We ran vdW-DF-cx on rhombohedral BaGe2Br6 (R3, no. 146) and found that its volume is 34 Å³/atom.
We ran PBE+U on cubic Sr2FeSiO6 (Fm-3m, no. 225) and found that its formation energy is -2.6 eV/atom.
We ran PBE on monoclinic iron hafnium tantalum oxide (Fe2Hf3Ta2O13) (C2/m, no. 12) and found that its volume is 14 Å³/atom.
When Ruddlesden–Popper Cs2PbI2Cl2 is calculated with PBE, the volume is 46 Å³/atom.
We ran r²SCAN on cubic gadolinium rhodium carbide (GdRh3C) (Pm-3m, no. 221) and found that its formation energy is -0.5 eV/atom.
When hexagonal potassium lead oxide (K2PbO3) (P63/mcm, no. 193) is calculated with r²SCAN, the magnetic moment is 0.0 μB/atom.
We ran r2SCANh on rhombohedral NaAu(CN)2 (R-3m, no. 166) and found that its volume is 17 Å³/atom.
We ran r2SCAN+rVV10 on Rb2BaCrBr6 (P-1) and found that its magnetic moment is 0.0 μB/atom.
We ran r2SCAN+rVV10 on Li2SeBr6 (R-3) and found that its volume is 26 Å³/atom.
We ran r2SCAN+U on CuCoMnF6 (Pc) and found that its density is 4.85 g/cm³ and its energy above competing phases is 33 meV/atom.
We ran r²SCAN on antiferroelectric KCN and found that its magnetic moment is 0.0 μB/atom.
When PdBi (P-43m) is calculated with r²SCAN, the formation energy is -0.1 eV/atom.
We ran r²SCAN on BaY2F8 (C2/m) and found that its formation energy is -4.4 eV/atom.
When trigonal Li2MnTeO6 (P-31c, no. 163) is calculated with r2SCAN+rVV10, the formation energy is -1.9 eV/atom.
We ran r²SCAN on cubic potassium lithium antimonide (KLi2Sb) (Fm-3m, no. 225) and found that its volume is 23 Å³/atom.
We ran r2SCAN+rVV10 on Ag2ZrCl6 (P-31c) and found that its magnetic moment is 0.0 μB/atom.